DFT results

According to RPBE//rev-vdW-DF2, WOCl2* on W(110) (remark: the same calculation in rev-vdW-DF2 missed its lab check on binding energies; may be bound too weakly, as this method favours another spin; some starts fell apart, so it may be short-lived) has a harmonic free energy of adsorption at 10 Pa (200 °C) of -2.29 eV, a harmonic free energy of adsorption at 10 Pa (300 °C) of -1.99 eV and a harmonic free energy of adsorption at 10 Pa (400 °C) of -1.70 eV. At the RPBE//rev-vdW-DF2 level, the loss of one H atom from adsorbed CH3CH2CH2CH to the Al/Ir-terminated IrAl(110) surface, leaving CH3CH2CH2C* and H* (remark: not checked against measurements) shows a reaction energy (each species adsorbed separately) of -0.51 eV. At the r2SCAN+rVV10 level, the reaction AsH3(g) → AsH2* + H* (dissociative adsorption) at the two atoms of one dimer (bare Si and bare Si) on clean Si0.25Ge0.75(001)-(2×1) surface (periodic surface cell, 2.51 nm²) (remark: one random arrangement of the alloy) shows a As-Si distance at the transition state (a bond that the reaction forms) of 2.40 Å, a H-Si distance at the transition state (a bond that the reaction forms) of 2.15 Å, a As-H distance at the transition state (a bond that the reaction breaks) of 1.64 Å and a lower bound on the transition state's imaginary frequency of 829 cm-1. At the rev-vdW-DF2 level, CCHCHCHCCH2CH2CO* on Rh(111) (remark: this method missed its lab check) shows a formation energy (against CH4(g), H2O(g) and H2(g)) of 6.89 eV. At the RPBE//rev-vdW-DF2 level, loss of one H atom from adsorbed SiHI3 to the surface, forming SiI3* and H*, on Si-terminated WSi2(112) in the tetragonal phase (remark: not checked against measurements; a pose with a barely broken bond is lower) shows a reaction energy (each species adsorbed separately) of -1.43 eV. According to r2SCAN on HSE06 geometries, the Ga vacancy in indium gallium zinc oxide (space group P2/m) (Ga and Zn ordered in rows, charge -2, spin 1/2, about Cs symmetry, nucleus: Zn with 4 O at 1.95 to 2.01 Å, 1.97 Å from the atom with the most spin, mean of 2 alike) (remark: this charge is never the stable one; a lower, rearranged state exists; the state is in doubt; the isotropic part lacks core polarization) has an isotropic ⁶⁷Zn hyperfine coupling a of -19.5 MHz and an axial ⁶⁷Zn hyperfine coupling b (A∥ = a + 2b) of -2.43 MHz. At the ωB97M-V/SMD//B3LYP-D4 with no outer waters level, the aqueous conversion of [In(SO4)(OH)(H2O)4] (octahedral, singlet, ligand bound by 1 sulfuryl O) to [In(SO4)(OH)(H2O)5] (pentagonal bipyramidal, singlet, ligand bound by 1 sulfuryl O) (balanced by liquid water; ligand, in any protonation state: sulfate) (remark: not checked against measurements) shows a standard Gibbs energy change at 25 °C of 23.5 kJ/mol. According to DFT-r2SCAN, Ti3Rh5 (space group Pbam) (r2SCAN structure, axes c < a < b) has a ballistic conductance per area (across the (001) plane) of 0.414 ×10¹⁵ S/m², a ballistic conductance per area (across the (100) plane) of 0.364 ×10¹⁵ S/m², a ballistic conductance per area (across the (010) plane) of 0.449 ×10¹⁵ S/m², a ballistic conductance per area (across the (110) plane) of 0.382 ×10¹⁵ S/m², a ballistic conductance per area (across the (101) plane) of 0.383 ×10¹⁵ S/m² and a ballistic conductance per area (across the (011) plane) of 0.414 ×10¹⁵ S/m².